With transition-state theory on ωB97M(2)//PBE0-D3(BJ) with Lindemann falloff, we obtain for the gas-phase reaction Al(acac)I2 → Al(CH3)I2 + CH3C(O)CHCO (acac: acetylacetonate) (remark: the same calculation in ωB97M-V missed its lab check on main-group rates; the saddle lies below the separated products; a bond opens before this saddle, over an unknown barrier) a log10 of an upper bound on the rate constant in s⁻¹ (300 °C, in 100 Pa of N2) of -12.4.
With a collision-limit estimate on CCSD(T)//PBE0-D3(BJ) with Lindemann falloff, we obtain for the gas-phase reaction ZnI2 → ZnI + I (remark: not checked against measurements) a log10 of an upper bound on the rate constant in s⁻¹ (300 °C, in 100 Pa of N2) of -17.4.
Calculations on the gas-phase reaction CoCp2 → Co + [CH]1[CH][CH][CH]([CH]2[CH][CH][CH][CH]2)[CH]1 with transition-state theory on ωB97M(2)//PBE0-D3(BJ) with Lindemann falloff (remark: the same calculation in ωB97M-V missed its lab check on main-group rates; the saddle lies below the separated products; far from the other functionals; a ground state's spin is unsure; a bond opens before this saddle, over an unknown barrier; the products need a change of spin) yield a log10 of an upper bound on the rate constant in s⁻¹ (300 °C, in 100 Pa of N2) of -32.0.
With a collision-limit estimate on ωB97M-V//PBE0-D3(BJ) with Lindemann falloff, we obtain for the gas-phase reaction CH3N(CH3)CH2C(CH3)O → CH3N(CH2)CH3 + CH3CO (remark: not checked against measurements) a log10 of an upper bound on the rate constant in s⁻¹ (300 °C, in 100 Pa of N2) of -7.9.